Ca6Si2O (space group P2_1/c, monoclinic), H interstitial defect; the study of a defect in DD-RSH-CAM (with r2SCAN's lattice and size correction); H⁺ interstitial formation energy for E_F at the top of the valence band (DD-RSH-CAM, chemical potential set by H2 gas): -0.53 eV